crystal; symmetry; case; theory; remark; result
the aqueous conversion of [WO2(C6H5O)(OH)(H2O)2] (distorted octahedral, singlet, ligand bound by 1 phenolic O) to [WO2(C6H5O)(OH)(H2O)] (trigonal bipyramidal, singlet, ligand bound by 1 phenolic O); -; "balanced by liquid water; ligand, in any protonation state: phenolate"; r2SCAN-D4/SMD//B3LYP-D4 with no outer waters; not checked against measurements; standard Gibbs energy change at 25 °C 7.2 kJ/mol
clean (10-10) surface of GaN; -; "O atom (in ClMoO2; bonded to Mo) of the adsorbed product of the step MoO2Cl2 → MoO2Cl* + Cl*, 1.01 nm⁻² coverage"; r2SCAN ΔSCF on r2SCAN+rVV10 geometries; "not checked against measurements; the product may have lower forms; less sure, as electrons probably drifted into a level that the hole pulls down"; "core-level O 1s binding-energy shift (relative to O bonded to Mo in gaseous MoO2Cl2) -2.35 eV; final-state (screening) part of the O 1s shift (relative to O bonded to Mo in gaseous MoO2Cl2) -2.07 eV"
AbA CaC-stacked van der Waals heterostructure of monolayer MoSSe (Se-Mo-S, Se side down) on monolayer MoSe₂; -; stacking sequence read from the bottom up, capital letters denote anions, lattice-matched by strain; optB86b-vdW; not checked against measurements; "electrostatic potential step (vacuum above minus below) -698.8 mV; interlayer shear mode of rigid layers 18.2 cm-1; interlayer breathing mode of rigid layers 30.4 cm-1"
reaction Ru(chd)(CO)3* → Ru(cyclo[CH2CHCHCHCHCH])(CO)3* + H* on Ru(0001) precovered with 5.0 O per nm²; -; 1.59 nm² cell, chd: 1,3-cyclohexadiene; harmonic transition-state theory on rev-vdW-DF2; "this method missed its lab check on clean surfaces' barriers; the barrier may be too high, as the path starts above the reactants' lowest state; may be too fast, as any rise to the separated fragments isn't counted"; "log10 of the forward rate constant in s⁻¹ (200 °C) 3.3; log10 of the forward rate constant in s⁻¹ (300 °C) 5.2; log10 of the forward rate constant in s⁻¹ (400 °C) 6.6; log10 of the reaction probability per collision from the gas (300 °C, if the layer doesn't block it) 0.0"
cubic aluminum; Fm-3m, cubic; Pd_Al at the (111) intrinsic stacking fault, relative to the bulk site; RPBE on rescaled r2SCAN geometries (VASP); not checked against measurements; "site energy (1.2 Å from the fault's middle, in hexagonal stacking) 0.055 eV; site energy (3.5 Å from the fault's middle, in cubic stacking) 0.074 eV; site energy (5.8 Å from the fault's middle, in cubic stacking) -0.047 eV"
clean NiSi(010) surface (indexed in Pnma with b as the shortest axis); -; "Ru atom (in O3Ru; bonded to 3 O, and to 3 Si and 2 Ni of the surface) of reacted RuO4 (split into O3Ru (on Ni and Si) and O (on Si)), 0.89 nm⁻² coverage"; RPBE ΔSCF on r2SCAN+rVV10 geometries; "not checked against measurements; the thin slab distorts; the surface is metastable, as it has a lower form; other products may be lower; less sure for a transition metal in a compound"; core-level Ru 3d5/2 binding-energy shift (relative to Ru bonded to 4 O in gaseous RuO4, after adding the adsorbate-free surface's work function) -10.22 eV
the reaction Ni(EtCp)2* + O* → Ni(cyclo[C(CHCH3)CHCHCHCH])(EtCp)* + OH* on Ni(111); -; -; rev-vdW-DF2; the barrier may be too low, as DFT didn't follow the whole path; "C-H distance in the transition state (breaking bond) 1.56 Å; H-O distance in the transition state (forming bond) 1.10 Å; magnitude of the transition state's imaginary frequency (rigid slab) 402 cm-1; net Bader charge on the adsorbate in the transition state -0.66 e; zero-point correction to the forward barrier -0.15 eV"
4H-SiC; P63mc; Al on C's site, 4H polytype, hexagonal (h) C site, charge +1, 2 unpaired electrons, no free-carrier scattering, 1e20 defects/cm³; PBEsol (partly with r2SCAN force constants) + T-matrix and Boltzmann transport; "the same calculation in r2SCAN missed its lab check on dopants that give free carriers; the defect's scattering is probably a little low; leaves out scattering by the defect's spin or reorientation; from a small supercell, whose images affect the defect strongly; sensitive to a small gap between the defect's levels"; "lattice thermal conductivity at 300 K (perpendicular to c) 143 W/(m K); lattice thermal conductivity at 300 K (along c) 132 W/(m K)"
an O vacancy with added H and F near the interface of amorphous HfO2 on amorphous In3GaZn2O8; -; 0.5 Å into the amorphous In3GaZn2O8 from interface 1; r2SCAN; "one site in one model; a lower structure may be missing; not checked against measurements"; "binding energy (positive if bound) relative to a free H atom and a free F atom (charge +2 before and after) 8.73 eV; binding energy (positive if bound) relative to a free H atom and a free F atom (Fermi level at the VBM of amorphous In3GaZn2O8) 8.73 eV; binding energy (positive if bound) relative to a free H atom and a free F atom (Fermi level at mid-gap of amorphous In3GaZn2O8) 8.73 eV"
bare C54-TiSi₂(001) slab; -; "reaction [C4H9O3P]* + Ru(tmm)(CO)3 → [C4H9O3P]Ru(tmm)(CO)2* + CO (Ru(tmm)(CO)3 = tricarbonyl(trimethylenemethane)ruthenium) at a full inhibitor layer of butylphosphonic acid (bound by BuPO3H2 → PC4H10O3* + H*; 3.8 per nm²), surface cell area 1.57 nm², p = 10 Pa"; transition-state theory on r2SCAN+rVV10; "not checked against measurements; the slab has a lower form; with estimated vibrations"; "log10 of the net rate per site in s⁻¹, ignoring competing reactions (150 °C) -20.9; log10 of the net rate per site in s⁻¹, ignoring competing reactions (250 °C) -17.3; log10 of the net rate per site in s⁻¹, ignoring competing reactions (350 °C) -14.9"
a-InGaZnO₄ (cooling rate 3 K/ps); -; "Zn atom (bonded to 4 O; 3.38 Å from the defect) at interstitial H (charge -1; as H on metal; nearest metals Zn at 1.6 Å, Zn at 1.8 Å, Ga at 3.0 Å, Zn at 3.4 Å and Zn at 3.4 Å)"; HSE06 on r2SCAN geometries; "such values missed their lab check; a learned potential made the glass; usually not the lowest form at this charge; includes a lasting rearrangement of the glass"; quadrupole coupling C_Q of ⁶⁷Zn 29.1 MHz
the gas-phase dissociative electron attachment e⁻ + Mo(CO)(NH3) → Mo(NH3)⁻ + CO; -; -; r2SCAN-D4//ωB97X-D3(BJ); not checked against measurements; thermochemical threshold energy at 0 K 1.31 eV